Al₂Au₄Y₃ (C2/m)
functional: r²SCAN
imaginary part of the interband dielectric function at 3 eV: 7.2
imaginary part of the interband dielectric function at 5 eV: 8.7

Cu₄MgSi₂ (R3̄m)
functional: r²SCAN
imaginary part of the interband dielectric function at 3 eV: 15
imaginary part of the interband dielectric function at 5 eV: 5.9

Pt₄Mg₃Si₂ (C2/m)
functional: r²SCAN
imaginary part of the interband dielectric function at 3 eV: 9.4
imaginary part of the interband dielectric function at 5 eV: 5.9

AlAu₈Hf₂ (Immm)
functional: r²SCAN
imaginary part of the interband dielectric function at 0.5 eV: 47
imaginary part of the interband dielectric function at 0.75 eV: 44
imaginary part of the interband dielectric function at 1 eV: 39
imaginary part of the interband dielectric function at 1.25 eV: 34
imaginary part of the interband dielectric function at 1.5 eV: 30
imaginary part of the interband dielectric function at 2 eV: 20

Ag₃IrSc₄ (R3̄m)
functional: r²SCAN
imaginary part of the interband dielectric function at 3 eV: 9.1
imaginary part of the interband dielectric function at 5 eV: 8.1

Pd2PtGe (Fmmm)
functional: r²SCAN
imaginary part of the interband dielectric function at 0.5 eV: 60
imaginary part of the interband dielectric function at 0.75 eV: 50
imaginary part of the interband dielectric function at 1 eV: 44
imaginary part of the interband dielectric function at 1.25 eV: 38
imaginary part of the interband dielectric function at 1.5 eV: 38
imaginary part of the interband dielectric function at 2 eV: 31

Mn₂VTi (P4/mmm)
functional: r²SCAN
imaginary part of the interband dielectric function at 3 eV: 21
imaginary part of the interband dielectric function at 5 eV: 9.9

RuMgB (Cmcm)
functional: r²SCAN
imaginary part of the interband dielectric function at 0.5 eV: 11
imaginary part of the interband dielectric function at 0.75 eV: 8.5
imaginary part of the interband dielectric function at 1 eV: 9.5
imaginary part of the interband dielectric function at 1.25 eV: 8.4
imaginary part of the interband dielectric function at 1.5 eV: 8.6
imaginary part of the interband dielectric function at 2 eV: 8.3

Pt₄TiMg₃ (Pmma)
functional: r²SCAN
imaginary part of the interband dielectric function at 0.5 eV: 44
imaginary part of the interband dielectric function at 0.75 eV: 56
imaginary part of the interband dielectric function at 1 eV: 51
imaginary part of the interband dielectric function at 1.25 eV: 34
imaginary part of the interband dielectric function at 1.5 eV: 26
imaginary part of the interband dielectric function at 2 eV: 25

RhNiMg₂ (Fm3̄m)
functional: r²SCAN
imaginary part of the interband dielectric function at 0.5 eV: 21
imaginary part of the interband dielectric function at 0.75 eV: 28
imaginary part of the interband dielectric function at 1 eV: 32
imaginary part of the interband dielectric function at 1.25 eV: 29
imaginary part of the interband dielectric function at 1.5 eV: 24
imaginary part of the interband dielectric function at 2 eV: 15

AlHfRu₂ (P4/mmm)
functional: r²SCAN
imaginary part of the interband dielectric function at 3 eV: 15
imaginary part of the interband dielectric function at 5 eV: 15

Zn₄PtIrSi₂ (P6̄m2)
functional: r²SCAN
imaginary part of the interband dielectric function at 0.5 eV: 20
imaginary part of the interband dielectric function at 0.75 eV: 13
imaginary part of the interband dielectric function at 1 eV: 9.0
imaginary part of the interband dielectric function at 1.25 eV: 8.1
imaginary part of the interband dielectric function at 1.5 eV: 12
imaginary part of the interband dielectric function at 2 eV: 12

GaAg₃La (Cm)
functional: r²SCAN
imaginary part of the interband dielectric function at 0.5 eV: 65
imaginary part of the interband dielectric function at 0.75 eV: 70
imaginary part of the interband dielectric function at 1 eV: 47
imaginary part of the interband dielectric function at 1.25 eV: 34
imaginary part of the interband dielectric function at 1.5 eV: 26
imaginary part of the interband dielectric function at 2 eV: 15

hafnium nitride (HfN) (P6₃/mmc)
functional: r²SCAN
imaginary part of the interband dielectric function at 0.5 eV: 14
imaginary part of the interband dielectric function at 0.75 eV: 33
imaginary part of the interband dielectric function at 1 eV: 33
imaginary part of the interband dielectric function at 1.25 eV: 29
imaginary part of the interband dielectric function at 1.5 eV: 29
imaginary part of the interband dielectric function at 2 eV: 30

GaNi₂La₂ (Immm)
functional: r²SCAN
imaginary part of the interband dielectric function at 3 eV: 15
imaginary part of the interband dielectric function at 5 eV: 6.1

PdRhGe (F4̄3m)
functional: r²SCAN
imaginary part of the interband dielectric function at 0.5 eV: 13
imaginary part of the interband dielectric function at 0.75 eV: 14
imaginary part of the interband dielectric function at 1 eV: 16
imaginary part of the interband dielectric function at 1.25 eV: 18
imaginary part of the interband dielectric function at 1.5 eV: 21
imaginary part of the interband dielectric function at 2 eV: 18